compound  symmetry  functional  result
Au3Ag2Pd4  C2/m  r²SCAN  imaginary dielectric function ε_2 (interband only) at 0.5 eV 33; imaginary dielectric function ε_2 (interband only) at 0.75 eV 28; imaginary dielectric function ε_2 (interband only) at 1 eV 26; imaginary dielectric function ε_2 (interband only) at 1.25 eV 25; imaginary dielectric function ε_2 (interband only) at 1.5 eV 22; imaginary dielectric function ε_2 (interband only) at 2 eV 17
Zr2Rb3P5S18  Cc  r²SCAN+rVV10  Rb 4p orbital occupancy per atom 6.0; normalized first moment of the occupied Rb 4p projected density of states about the VBM -10.06 eV; Zr 4d orbital occupancy per atom 2.6; P 3p orbital occupancy per atom 2.8; S 3p orbital occupancy per atom 4.6; normalized first moment of the occupied S 3p projected density of states about the VBM -2.21 eV